bond scission of adsorbed CH3NCHO that gives CH3NCO* and H* on copper (111) by r2SCAN+rVV10//rev-vdW-DF2 (remark: the same calculation in rev-vdW-DF2 missed its lab check) -> activation barrier from the adsorbed reactant 1.33 eV
Mo (molybdenum) (Im-3m), isolated [111] wire in vacuum, 0.94 nm in diameter,, 12 atoms per repeat, 300 K, current along the wire by PBEsol + non-self-consistent spin-orbit coupling on rescaled r2SCAN geometries (remark: not checked against measurements; functionals differ widely on its moments; the k-mesh may miscount a channel) -> ballistic conductance (Fermi level shifted by -0.2 eV) 11.7 G₀, ballistic conductance (Fermi level shifted by -0.1 eV) 11.6 G₀, ballistic conductance (Fermi level shifted by +0.1 eV) 11.9 G₀, ballistic conductance (Fermi level shifted by +0.2 eV) 14.8 G₀
3C-SiC (F-43m) with Te on 1.56% of the Si sites (7.6×10²⁰ cm⁻³), periodic array of neutral dopants, at the undoped r2SCAN lattice, no spin-orbit coupling by TASK on r2SCAN geometries (remark: not checked against measurements) -> Fermi level above the conduction band edge (undoped host with as many electrons in jellium) 0.691 eV
gaseous Si2H5(NiPr2), name: (diisopropylamino)disilane by r2SCAN-D4//ωB97X-D3(BJ) -> adiabatic ionization energy 7.21 eV
vacant O site at the 180° domain wall lying in the (010) plane of the polar o-phase (Pca2₁) of HfO2, with the tetragonal pattern kept and the polar layers in register, charge +1, defect at (0.25, 0.75, 0.25) of the non-polar parent's cell, 3-fold O site, one defect per 53 Å² of wall by r2SCAN+rVV10 (remark: not checked against measurements; a lower form on the path isn't counted; uncorrected for its images' field, which can attract the wall) -> binding energy to the wall (positive if they attract) 0.080 eV
gaseous GeH2I, name: iodogermyl radical by B2GP-PLYP-D3(BJ)//ωB97X-D3(BJ) (remark: not checked against measurements; probably a little low, as the bonds to iodine come out too short) -> vertical electron affinity 1.62 eV, anion vertical detachment energy 2.97 eV
aqueous [Pb(NH3)3(H2O)2]²⁺, roughly square pyramidal, singlet by ωB97M-V/SMD//B3LYP-D4 with 12 explicit outer waters -> total intrinsic atomic orbital charge on the outer waters 0.20 e
low-density amorphous InGaZnO4 (5.53 g/cm³), Ga atom (bonded to 4 O; 3.79 Å from the defect) at an O vacancy (charge 0; the missing O was bonded to 1 Ga and 3 Zn; nearest metals Zn at 1.7 Å, Ga at 1.8 Å, Zn at 2.2 Å, Zn at 3.3 Å and Zn at 3.5 Å) by r2SCAN (remark: not checked against measurements; a learned potential made the glass; with the core hole its sign may differ) -> initial-state Ga 1s binding-energy shift (relative to its element's mean in the defect-free film) -0.06 eV, initial-state Ga 1s binding-energy shift (relative to the same atom without the defect) -0.06 eV